DFT results

Ta10Ge3Si3 (Fmm2, no. 42) was studied in revTPSS, where its DOS within ~0.4 eV of EF equals 0.369 states/eV per atom.
rhombohedral Ni3S2(10-11) (12.0 Å film) was studied in r2SCAN meta-GGA, where its DOS within ~0.2 eV of EF equals 0.482 states/eV per atom.